CoPt3O6 in Cmmm; r²SCAN+U (remark: without scattering by spins); lattice thermal conductivity along the a axis at 300 K from the Boltzmann transport equation with r2SCAN+U: 26.50 W/m·K; lattice thermal conductivity along the b axis at 300 K (BTE, r2SCAN+U): 21.61 W/m·K; κ_L along c at 300 K (r2SCAN+U, phonon BTE): 38.27 W/m·K; r2SCAN+U Boltzmann-transport lattice thermal conductivity κ_l along the highest-κ direction at 300 K: 38.27 W/m·K; average lattice thermal conductivity of the isotopically pure crystal at 300 K (BTE, r2SCAN+U): 29.03 W/m·K